Simulation summary

rhombohedral Ti₂FeCuO₆ (space group R3), point defect Ga_Ti (site 2 of 2), 1 in 8 by DFT (r2SCAN) -> calculated max. energy gap near EF 0.252 eV, calculated energy separation between the highest filled and lowest empty states 0.000 eV
rhombohedral WSTe (space group R3m), 2D slab, 1 layer by rev-vdW-DF2 (remark: doubtful) -> electron affinity 4.62 eV
NbWS2Se2 (space group P3m1), neutral Nb-on-W antisite, 24-atom cell by PBE+D3(BJ) -> average outward relaxation of the first-neighbor shell around the defect 0.028 angstrom, largest displacement magnitude among host-lattice atoms 0.039 angstrom
Ga12SbTe8Se3 (space group Cm), close pair by r2SCAN+D4 (remark: doubtful: it includes the strain energy of another functional's geometry) -> defect pairing energy (negative when pairing is favourable) -0.159 eV
tetragonal scheelite BiVO4 (space group I41/a), (001) surface, 11.6 Å film by SCAN (remark: doubtful: it includes the strain energy of another functional's geometry) -> surface energy σ 0.49 J/m²
hexagonal MoTaS₂Se₂ (space group P-6m2) by PBE+D3(BJ) (remark: doubtful) -> average DOS within approximately ±0.4 eV of the Fermi level 0.398 states/eV per atom
monoclinic CoIn₂Na₃O₆ (space group C2/m) by DFT (PBEsol) (remark: doubtful) -> me* 4.03 mₑ
Sc3AlN4 (space group I4/mmm), Sn substituting for Sc (site 2 of 2), 1 in 12 by WC (remark: doubtful: it includes the strain energy of another functional's geometry) -> ΔE_sub 5.08 eV
1T-HfSe₂ (space group P-3m1), 2D slab, 2 layers by WC -> E_vac − E_VBM 5.63 eV
monoclinic Ti₂HfSi₃C₆ (space group Cm) by PET-MAD-S 1.6+D3(BJ) (machine-learned potential) -> volume per atom 12.0 Å^3/atom
monoclinic CaMg₂Cl₆ (space group C2/m), 2D slab, 1 layer by PBE+D3(BJ) -> E_vac − E_VBM 8.22 eV
rhombohedral InScO₃(0001) surface (space group R-3), 14.3 Å film by DFT (PBEsol) -> E_vac − E_VBM 6.30 eV
ZnO, (10-10)-cut slab, about 8 Å thick by AM05 -> electron affinity 4.67 eV
trigonal TiSi₃C₄ (space group P3m1) by hybrid DFT (HSE06) -> calculated bandgap 1.79 eV
rhombohedral Al₂O₃ (space group R3m), point defect Si_Al (6-fold site), 1 in 14 by r2SCAN+rVV10 -> calculated max. energy gap near EF 4.704 eV, calculated energy separation between the highest filled and lowest empty states 0.000 eV; vs experimental value: undoped Al2O3 (hR10, R-3c): band gap 8.7 eV (ceramic, >99% purity)
thortveitite-type Mg2As2O7 (space group C2/m), (110) surface, 10.2 Å film by DFT (PBEsol) -> surface energy σ 0.57 J/m²